zinc selenite (ZnSeO<sub>3</sub>) [Pnma], S<sub>O</sub>, defect on 8d at 0.19, 0.08, 0.37, under the growth conditions where it forms most easily
functional: r2SCAN with HSE06 band edges
remark: further charges may be stable
formation energy E<sub>f</sub> of the defect with charge -2 for a Fermi level at the top of the valence band: 12.27 eV
formation energy E<sub>f</sub> of the defect with charge -3 for a Fermi level at the top of the valence band: 16.04 eV
formation energy E<sub>f</sub> of the defect with charge -4 for a Fermi level at the top of the valence band: 19.69 eV

In<sub>2</sub>HgCu<sub>2</sub>S<sub>5</sub> [Cm], Cu<sub>In</sub>, Wyckoff position 2a at (0.79, 0, 0.81), chemical potentials most favourable to the defect
functional: r2SCAN with HSE06 band edges
remark: further charges may be stable
formation energy E<sub>f</sub> of the defect with charge 0 for a Fermi level at the top of the valence band: 1.20 eV
formation energy E<sub>f</sub> of the defect with charge -1 for a Fermi level at the top of the valence band: 1.23 eV
formation energy E<sub>f</sub> of the defect with charge -2 for a Fermi level at the top of the valence band: 1.33 eV

Li<sub>3</sub>NaSiO<sub>4</sub> [I4<sub>1</sub>/a], Fe<sub>Li</sub>, 16f (0.0, 0.39, 0.32), growth conditions giving the lowest defect formation energy
functional: r2SCAN with HSE06 band edges
formation energy E<sub>f</sub> of the defect with charge +3 for a Fermi level at the top of the valence band: -3.86 eV
formation energy E<sub>f</sub> of the defect with charge +2 for a Fermi level at the top of the valence band: -4.26 eV
formation energy E<sub>f</sub> of the defect with charge +1 for a Fermi level at the top of the valence band: -2.21 eV
formation energy E<sub>f</sub> of the defect with charge 0 for a Fermi level at the top of the valence band: 2.59 eV
formation energy E<sub>f</sub> of the defect with charge -1 for a Fermi level at the top of the valence band: 8.72 eV

3R-MoSeS [R3m], F on S's site, in the growth that favours it most
functional: r2SCAN+rVV10 with HSE06 band edges
formation energy E<sub>f</sub> of the defect with charge +1 for a Fermi level at the top of the valence band: 0.73 eV
formation energy E<sub>f</sub> of the defect with charge 0 for a Fermi level at the top of the valence band: 1.50 eV
formation energy E<sub>f</sub> of the defect with charge -1 for a Fermi level at the top of the valence band: 2.76 eV